When Sr3CrSbO7 (space group I4mm) is calculated with r²SCAN+U and HSE06, the largest shear thickness coupling k2 is 1.3 %, the largest clamped film e31f is 0.13 C/m² and the largest harvesting figure is 0.13 GPa.
When orthorhombic Li2Ga2GeS6 (space group Fdd2) is calculated with r²SCAN, the largest shear thickness coupling k2 is 5.5 %, the largest clamped film e31f is 0.30 C/m² and the largest harvesting figure is 1.1 GPa.
When monoclinic KLaGeS4 (space group P2_1) is calculated with r²SCAN+rVV10 and r²SCAN, the largest shear thickness coupling k2 is 4.0 %, the largest clamped film e31f is 0.29 C/m² and the largest harvesting figure is 1.1 GPa.
When GdY15O24 (space group C2) is calculated with r²SCAN and HSE06, the largest shear thickness coupling k2 is 0.0 %, the largest clamped film e31f is 0.00 C/m² and the largest harvesting figure is 0 GPa.